crystal, space group, system, method, result
Mg6LaSc, P4/mmm, -, BLYP, volume 25 Å³ per atom
α-AuO2F6, -, P = 1 GPa, HSE06+D3(BJ), magnetic moment 0.1 μB per atom